Simulation summary

Within GW (G0W0@r2SCAN), a nanosheet of MgI2 in P3m1 (2-layer slab) is found to have a calculated band gap of 6.00 eV. Al2In3SbAs4 in Cm was studied in evGW0@r2SCAN, where its calculated band gap equals 1.06 eV.